DFT results

When a Ga atom (bonded to 5 O at 1.90 to 2.00 Å) in Ga2O3 in the amorphous phase (pristine, quenched model 7) is calculated with HSE06 on r2SCAN geometries (remark: such values missed their lab check; a learned potential made the glass), the ⁷¹Ga QCC (C_Q) is 18.3 MHz.
We ran PBEsol ΔSCF on r2SCAN geometries on F on O's site next to F on O's site in cubic Sc2O3 (Ia-3) (charge 0, atom: F with 4 Sc at 2.06 to 2.66 Å, 1 F at 2.35 Å and 2 O at 2.59 to 2.66 Å, part of the defect) (remark: such values missed their lab check, which had only other elements) and found that its ΔEB(F 1s) relative to F_O (q = +1) is -0.70 eV.